| Formula | Case | Functional | Remark | (+2/+1) charge transition level above the a-In₃GaZn₂O₈ VBM [eV] |
|---|---|---|---|---|
| O-vacancy defect near the interface of an amorphous Al₂O₃ film on amorphous In₃GaZn₂O₈ | interface 1, depth 0.1 Å into a-In₃GaZn₂O₈, CN(Al) = 1, CN(Ga) = 1, CN(In) = 1 | r²SCAN | one site in one model; one charge is only metastable; a lower structure may be missing; the same calculation in HSE06 missed its lab check | 2.66 |